According to PBEsol, substitutional palladium on the nickel site in tetragonal NiIr9Fe2 (P4/mmm) (1-in-4 replacement) (remark: doubtful) has a lattice constant a of 3.766 Å, a lattice constant c of 11.30 Å, a mean distance from the doped site to its 12 nearest neighbours of 2.706 Å and a change in volume per atom of 1.386 %.